Simulation summary

(001)-oriented monoclinic LiMnF4 surface [#14], 13.1-Å-thick slab
functional: PBEsol
E_vac − E_VBM: 6.40 eV